Simulation summary

Q: What does rev-vdW-DF2 give for the dissociation of adsorbed MoOI into adsorbed MoI and O on Mo(111)?
A: The Mo–O distance in the transition state, breaking bond is 3.62 angstrom, the magnitude of the imaginary vibrational wavenumber at the saddle point, slab kept rigid is 92 cm-1, the total net Bader charge of the adsorbed species in the TS geometry is -1.31 e and the ZPVE correction to the forward barrier height is -0.01 eV.